Calculated properties

isolated Os adatom on Pt(100) by RPBE (remark: the same calculation in r2SCAN+rVV10 missed its lab check on barriers; the adatom is metastable, as it's lower once it enters or rearranges the surface) → hopping diffusion barrier in the easiest direction 1.461 eV, barrier for exchange with a surface atom 0.066 eV
a single Hf adatom on Rh(111) by RPBE (remark: the same calculation in r2SCAN+rVV10 missed its lab check on barriers) → hopping diffusion barrier in the easiest direction 0.296 eV